DFT (PBEsol) gives AgMo in No. 65 (-1.6% biaxial strain parallel to (001)) a longest distance from Ag to its first shell of neighbours of 2.937 Å and a strain normal to the (001) plane of 1.609 %.

r2SCAN meta-GGA gives VAlO4 in No. 88 a hole mass (harmonic mean over directions) of 1.491 m_e.

GFN1-xTB (tight binding) predicts that ordered Ga0.2Al0.8As in No. 8 (-1% [001] uniaxial strain) has a volume of 22.0 Å³/atom.

GFN1-xTB (tight binding) gives ordered GaP0.5As0.5 in No. 8 (+3.6% biaxial strain parallel to (010)) an energy relative to the unstrained cell of 22.99 meV/atom and a mean in-plane stress, positive in tension of 3.955 GPa.

r2SCAN meta-GGA predicts that ordered Sc0.5In0.5N in No. 123 has a volume of 12.1 Å³/atom.

SevenNet-l3i5 (machine-learned potential) gives Sr2H2ClBr in P4mm (+2.25% shear strain between [110] and [001]) (remark: without LO-TO splitting) a top optical phonon of 1063 cm-1.

WC gives B1 LiCl (-1% biaxial strain parallel to (001)) a mean electron mass of 0.46 m_e.

DFT (PBE) predicts that ordered Hf0.5Zr0.5O2 in No. 7 (+0.5% [001] uniaxial strain) has a volume of 11.5 Å³/atom.

AM05 gives CuLuSrS3 in No. 63 a hole mass (harmonic mean over directions) of 0.550 m_e.

GFN1-xTB (tight binding) gives ordered Sn0.375Si0.125Ge0.5 in No. 156 a volume of 27.3 Å³/atom.

DFT (PBEsol) predicts that BiFeSrCaO6 in No. 216 (remark: not the ground state) has a density of states within about 0.2 eV of the Fermi level of 0.297 states/eV per atom, a spin polarisation near the Fermi level of -82.50 % and a largest spin moment on one atom of 2.425 μB.

PET-MAD-S 1.6+D3(BJ) (machine-learned potential) predicts that Au3CsSbCl in No. 156 (remark: doubtful: it relaxed to a cell whose proportions differ from the given one's by over 8%; without LO-TO splitting) has a top optical phonon of 228 cm-1.